Calculations on Ti2CoCu (P4mm) with GAM yield a mean density of states in a window of roughly ±0.4 eV centred on EF of 0.979 states/eV per atom, a DOS spin polarization near EF of -13.09 % and a max. atomic spin moment ms of 1.469 μ_B.
Calculations on a neutral O-site vacancy (site 1 of 4) in MgZn3Si2O8 (C2) (periodic cell with 28 atoms) with r2SCAN (remark: doubtful: the result may have an error that comes from the set-up or the analysis) yield an average nearest-neighbor outward relaxation at the defect site of -0.152 Å.
Calculations on the (010) surface of TaNb2 (Cmmm) (13.9 Å film) with PBEsol yield an E_vac − EF of 4.71 eV.
With PBEsol, we obtain for Ti3Cr5 (Im-3m) an E_form of 0.09 eV per atom.
With HISS+SOC, we obtain for a (110) slab of BaHfSe3 (Cmcm) (10.0 Å thick film) a calculated Eg (direct) of 2.544 eV.
Calculations on WNi2Cu (P4/mmm) with LDA yield a cell volume per atom of 11.6 Å³ per atom.
Calculations on a (001) slab of cubic ZnO2 (4.9 Å thick film) with WC yield an electron affinity of 3.22 eV.
With r2SCAN, we obtain for Fe substituting for Mn (site 2 of 2) in MnBi2S4 (P-1) (1 in 4) (remark: not the ground state) a net spin magnetization integrated over the cell of 19 μ_B and a max. atomic spin moment ms of 4.467 μ_B.
With r2SCAN-L, we obtain for NaHgSe (C2/m) a hole effective mass mh* harmonically averaged over directions of 0.625 m_e.
With PBEsol, we obtain for substitutional Po on the Te site in a sheet of Ti2TeSe6 (site fraction 1/5) a substitution energy E_sub of -0.03 eV.
With LDA, we obtain for substitutional Ga on the Al site in perovskite Ti3AlC (site fraction 1/8) (remark: doubtful: it includes the strain energy of another functional's geometry) a substitution energy E_sub of -0.25 eV.
Calculations on In2Al3GaSe6 (Cm) with PET-OMAD-S+D3(BJ) (machine-learned potential) yield an E_form of -0.52 eV per atom.
Calculations on a (11-20) slab of SrHOI (P63mc) (8.4 Å thick film) with HSE06 yield a height difference between the highest and lowest nuclei in the film of 7.547 Å and a minimum nearest-neighbour distance of 0.960 Å.
With r2SCAN, we obtain for Ni5Ge (Cmme) an E_form of -0.12 eV per atom.
With PET-OMAD-S (machine-learned potential), we obtain for VCuAl (P4/nmm) (remark: without LO-TO splitting) a highest phonon wavenumber at q = 0 (without LO–TO splitting) of 322 cm⁻¹.
Calculations on a (110) slab of TiVC (I-42d) (7.3 Å thick film) with PBEsol yield a specific surface energy of 3.21 J/m2.
Calculations on substitutional As on the S site (site 1 of 4) in HgZn5S4Se2 (P3m1) (site fraction 1/16) with HSE06 yield a calculated gap between the highest occupied and lowest unoccupied levels of 0.000 eV.
With HSE12, we obtain for a (100) slab of CaAu4Cd2 (I4/mmm) (7.1 Å thick film) a calculated band gap of 0.00 eV.
Calculations on a neutral Cu-site vacancy (next to 7 Al and 5 Cu) in AgCu2Al5 (Cm) (24-atom supercell, elemental reference states) with PET-OMAD-S (machine-learned potential) yield a formation energy E_f of 0.86 eV.
Calculations on neutral B at an interstitial site in Fe3Co5 (R-3m) (supercell of 32 atoms, under iron-rich conditions) with PBEsol yield a formation energy E_f of 0.99 eV.
Calculations on Sc3ZnAl3Si2 (P-62m) with PBEsol (remark: without LO-TO splitting) yield a highest phonon wavenumber at q = 0 (without LO–TO splitting) of 348 cm⁻¹.
Calculations on a (010) slab of SrLaAuSTe2 (Cmcm) (7.2 Å thick film) with PBEsol+D3(BJ) yield an electron affinity of 2.87 eV.
With r2SCAN, we obtain for Si substituting for C in Ti2AlC MAX phase (P63/mmc) (1 in 8) a unit-cell parameter a of 3.102 Å, a unit cell dimension c of 13.76 Å, a mean dopant-site bond length (CN = 6) of 2.311 Å and a relative change in volume per atom of 3.400 %.
With HSE06, we obtain for Ti substituting for Zr in ZrPdSi (Pnma) (1 in 8) a substitution energy E_sub of 0.74 eV.